DFT results

r²SCAN+rVV10 run on Sr₂H₃I (#164) finished: crystal density = 4.33 g/cc, energy relative to the most stable decomposition products = -3 meV/atom, cohesive energy = 3.10 eV/atom
DFT-r2SCAN run on PrPdZn (#189), (112̄0) facet finished: specific surface energy = 1.09 J/m²
B3LYP run on Pb₇InZr₈O₂₄ (#1) (remark: the magnetic order is undecided) finished: maximum local moment m_max = 0.15 Bohr magnetons, volume magnetization μ_0M = 0.02 T
DFT-r2SCAN run on MnPd₃Cu₄ (#123) finished: modulus of rigidity = 50 GPa, Young's modulus E = 136 GPa
DFT-r2SCAN run on KSr4(BO3)3 (Ama2) finished: formation enthalpy = -2.99 eV/atom
r²SCAN+rVV10 run on Sc₅SeS₄ (#166) finished: modulus of rigidity = 56 GPa, Young's modulus E = 143 GPa
r²SCAN+rVV10 run on AlTi₃N₄ (#221) finished: incompressibility = 291 GPa
RPBE run on Ti₄MoN₄ (#87), (001) facet (remark: on (001), next to Mo and Ti) finished: activation barrier E_a for N₂(ads) dissociation calculated with the RPBE functional = 1.10 eV, activation barrier E_a for dissociating gaseous N₂ on the surface, calculated with the RPBE functional = 0.52 eV, DFT-RPBE energy of side-by-side N₂ dissociation products = 0.31 eV, RPBE transition-state energy for N₂ dissociation = 0.52 eV
r²SCAN+rVV10 run on Cs₂WO₄ (#62), (011) facet finished: specific surface energy = 0.36 J/m²
DFT-r2SCAN run on LaTiGe₃ (#194), (101̄2) facet finished: vacuum work function = 3.91 eV
r²SCAN+rVV10 run on Zr₂TcIn (#123) finished: crystal density = 8.32 g/cc, energy relative to the most stable decomposition products = -8 meV/atom, cohesive energy = 5.78 eV/atom, D(E_F) = 0.26 per eV per atom
r²SCAN+rVV10 run on Sr₃Mg₇Sn₄ (#12) finished: volume = 27.1 A^3/atom
DFT-r2SCAN run on TiMnFe₄ (#216) finished: crystal density = 7.01 g/cc, energy relative to the most stable decomposition products = -8 meV/atom, cohesive energy = 4.55 eV/atom, D(E_F) = 0.43 per eV per atom
G₀W₀@r²SCAN (with r²SCAN's spin-orbit coupling added) run on Sr₂AgScO₄ (#14) finished: computed minimum direct band gap (G0W0+SOC) = 3.65 eV, computed offset of the smallest direct gap above the band gap in G0W0 with SOC = 0.29 eV
r²SCAN+rVV10 run on BiInS₂ (#11), (111̄) facet finished: specific surface energy = 0.29 J/m²
r²SCAN+rVV10 run on hcp Zn (P63/mmc) finished: formation enthalpy = 0.00 eV/atom
DFT-r2SCAN run on Th2AuGa3 (P-6m2) finished: magnetization M = 0.00 Bohr magnetons per atom
DFT-r2SCAN run on Pb₁₆Tm₇LuSb₈O₄₈ (#5), (111̄) facet finished: specific surface energy = 0.84 J/m²
DFT-r2SCAN run on Ti₆AuSn (#200), (221) facet finished: vacuum work function = 3.65 eV
DFT-HSE06 run on SrGa₂As₂ (#10) finished: computed E_g^dir = 0.83 eV
DFT-r2SCAN run on Ni15Cu4Ga (P4/mmm) finished: crystal density = 9.28 g/cc, energy relative to the most stable decomposition products = 47 meV/atom, cohesive energy = 4.42 eV/atom, D(E_F) = 0.76 per eV per atom
r²SCAN+rVV10 run on Cs₈K₈Pb₁₅PdCl₄₈ (#1) finished: formation enthalpy = -1.76 eV/atom
r²SCAN+rVV10 run on MgCdGe2P4 (I-4) finished: incompressibility = 75 GPa
DFT-r2SCAN run on Sr2Pt7ZnP3 (I-4m2), (001) surface finished: specific surface energy = 1.05 J/m²